Q: What does r2SCAN+rVV10 give for the (10-10) surface of Ce3TiSb5 (space group P63/mcm) (ending in Ce over Sb)?
A: The direction-averaged surface stress (tensile positive) is 0.5 N/m.

Task: estimate the r²SCAN result for the (100) hollandite Cr4KO8 surface (half a layer of K termination above O).
Answer: magnetization integrated within the sphere around each topmost Cr atom 2.14 μB

Q: What does r²SCAN give for a chemically disordered alloy of Pb0.75Ir0.25O2 (space group P4_2/mnm, No. 136)?
A: The mean absolute spin magnetic moment within Ir atomic spheres is 0.52 μB and the mean absolute spin magnetic moment within O atomic spheres is 0.05 μB.

Q: What does r2SCAN with HSE06 band edges give for a Pr-on-Zn substitution in O4TiZn2 (space group P4_322, No. 95) (4c site (0.25, 0.25, 0.62)) (remark: further charges may be stable; 4f levels left out)?
A: The trap level Et − Ev (+1/0) is 3.67 eV and the trap depth Ec − Et (+1/0) is 0.49 eV.

Q: What does r²SCAN give for the (112) Ag4Ba2In3Sn surface (space group P-4m2, No. 115) (In termination above Ag)?
A: The direction-averaged surface stress (tensile positive) is 0.1 N/m.

Q: What does HSE give for CaFS2Sb (space group P4/nmm, No. 129)?
A: The calculated monolayer band gap is 0.41 eV.

Q: What does r2SCAN with HSE06 band edges give for a missing O atom in orthorhombic Bi2Nb2O9Sr (4a (0, 0.3, 0.46)) (remark: further charges may be stable)?
A: The unpaired electron count at charge +2 is 0.00 and the unpaired electron count at charge +1 is 1.

Task: estimate the r2SCAN with HSE06 band edges result for antisite La on the Ca sublattice in Ca2LaNbO6 (space group Pc, No. 7) (2a (0, 0.19, 0)) (remark: further charges may be stable).
Answer: photoluminescence linewidth at 300 K for recombination of a valence-band hole with the defect in charge state 0 0.65 eV

Q: What does r2SCAN with HSE06 band edges give for a Fe-on-Mg substitution in AsMgPSi (space group Cc, No. 9)?
A: The trap level Et − Ev (+1/0) is 0.41 eV, the trap depth Ec − Et (+1/0) is 1.46 eV, the trap level Et − Ev (0/−1) is 1.65 eV and the trap depth Ec − Et (0/−1) is 0.21 eV.

Q: What does r²SCAN give for the (10-10) CuGaU surface (space group P6_3/mmc, No. 194) (CuGa termination above 2 U)?
A: The direction-averaged surface stress (tensile positive) is 1.6 N/m.

Task: estimate the r²SCAN result for a Zr-on-Hf substitution next to a Ca-on-Hf substitution in monoclinic HfO2 (space group P2_1/c, No. 14) (remark: the host may rearrange around Ca_Hf–Zr_Hf(0)).
Answer: trap level Et − Ev (0/−2) 0.39 eV

Q: What does r2SCAN with HSE06 band edges give for a Mg-on-Ga substitution in GaO4V (space group C2/m, No. 12) (optimal growth conditions for forming the defect) (remark: further charges may be stable)?
A: The E_form at the VBM (q = +1) is 1.61 eV and the E_form at the VBM (q = -1) is 2.85 eV.